DFT results

| Compound | Case | Method | Remark | Result |
|---|---|---|---|---|
| short-circuited ZrN(111)/Zn0.67Mg0.33O(0001)/ZrN(111) capacitor with a wurtzite film and Zr-terminated electrodes | 8 cation planes thick, ordered alloy with zigzag chains of the rarer cation, rock-salt ZrN strained to fit the film, single domain | r²SCAN+rVV10 | not checked against measurements; an interface reacted | strain normal to the interface at the film's mid-thickness, taking bulk with the same in-plane lattice as zero -0.5 % |
| wurtzite-structured ZnO(0001) thin film with cobalt (0001) top and bottom electrodes shorted together | 8 cation planes thick, hcp Co strained to fit the film, abrupt single-domain model | r²SCAN+rVV10 | not checked against measurements; an electrode reconstructed | strain normal to the interface at the film's mid-thickness, taking bulk with the same in-plane lattice as zero 0.2 % |
| polar tetragonal (P4mm) PbZr0.5Ti0.5O3(001) slab between the (001) faces of two short-circuited iridium electrodes | 17 cation planes thick, ending in (Zr,Ti)O2, ordered alloy, fcc Ir strained to fit the film, abrupt single-domain model | r²SCAN+rVV10 | not checked against measurements | strain normal to the interface at the film's mid-thickness, taking bulk with the same in-plane lattice as zero -0.7 %; mean out-of-plane polar cation–anion off-centring in the bulk material 0.42 Å |
| ferroelectric Pca2_1 Hf0.5Zr0.5O2(001) film sandwiched between O-terminated RuO2(100) electrodes under short-circuit conditions | 8 cation planes thick, ordered alloy, rutile RuO2 strained to fit the film, abrupt single-domain model, polarization counted from cubic fluorite, with 1 O added for each outermost cation at its top interface, polarized toward the top interface | r²SCAN+rVV10 | not checked against measurements | strain normal to the interface at the film's mid-thickness, taking bulk with the same in-plane lattice as zero -0.9 %; mean out-of-plane polar cation–anion off-centring in the bulk material 0.29 Å |